First-principles data

germanium (100) (clean p(2×2) asymmetric-dimer starting surface, HF uptake 6.3 nm⁻²), recoil ejection of HF from the surface, kick along the outward normal to the group HF as a whole, which has no covalent bonds to the surface and whose F is outermost, 1.28 nm² cell at 0 K
functional: r2SCAN meta-GGA
remark: on a coarse k-mesh that may miss the band edges
calculated band gap of the slab (before the kick): 1.47 eV

silicon (Si) [P6₃/mmc], (0001) slab, hexagonal-diamond structure, 19.0 Å slab, relaxed in the 1×1 cell, cut between atomic planes 2.37 Å apart
functional: r2SCAN meta-GGA
remark: may depend on the slab's thickness; on a k-mesh that may miss the band edges
calculated band gap of the slab (with its surface states): 0.22 eV

rearranged form of bare monoclinic HfO2(001), recoil ejection of Hf from the surface, kick 50° from the outward normal at a random open azimuth to the Hf atom, which has 5 Hf-O bonds to the surface and lies 0.92 Å below the highest atom, 1.06 nm² cell at 0 K
functional: r2SCAN meta-GGA
remark: on a coarse k-mesh that may miss the band edges
calculated band gap of the slab (before the kick): 4.29 eV

restructured form of amorphous InGaZnO₄ with OH, subsequently with OH swapped for Br at 6.9/nm², recoil ejection of InBr from the surface, kick along the outward normal to the group InBr as a whole, which has 3 In-O and 2 In-Br bonds to the surface and whose In lies 1.83 Å below the highest atom, 1.16 nm² cell at 0 K
functional: r2SCAN meta-GGA
remark: a learned potential made the glass; on a coarse k-mesh that may miss the band edges
calculated band gap of the slab (before the kick): 1.90 eV